First-principles data

H4MnSb3NS6 (R3), keeping the H4MnAs3NS6 lattice by GGA-PBEsol → net magnetization 0.33 Bohr magnetons per atom
AgInAl5 (P4/mmm), on the lattice of AgInGa5 by r²SCAN → average nearest-neighbor distance 2.873 Å, mean first-shell distance ⟨R⟩ for the Al site 2.886 Å
BaAl2TiO6 (R-3) by DD-r2SCANH → computed VBM–CBM gap 6.48 eV
In7GaN5As3 (P3m1) by SOGGA → formation energy 0.07 eV atom⁻¹